Simulation summary

- Ge<sub>2</sub>Te<sub>3</sub> in P-31m: DFT (LDA) average volume per atom 27.8 Å³/atom
- LaAuAlGa<sub>5</sub> in P4mm: DFT-r2SCAN average volume per atom 19.8 Å³/atom
- CoPt<sub>2</sub>Cu in R3m: DFT-r2SCAN average volume per atom 13.6 Å³/atom
- MnCo<sub>2</sub>Se<sub>6</sub> in C2/m: DFT (LDA) average volume per atom 17.4 Å³/atom